Simulation summary

| Formula | Space group | Functional | Calculated band gap [eV] | lab value |
|---|---|---|---|---|
| orthorhombic ordered Sr0.5Ca0.5VO3 | Pmc2_1 | DFT (r2SCAN) | 0.00 | - |
| monoclinic IrAsP | P2_1/c | TASK | 0.98 | - |
| monoclinic Li25MnO13 | C2/m | hybrid DFT (HSE06) | 2.10 | - |
| BiNbO4 | Imm2 | DD-r2SCANH with spin-orbit coupling | 4.92 | BiNbO4 (phase not stated): band gap = 2.6 eV |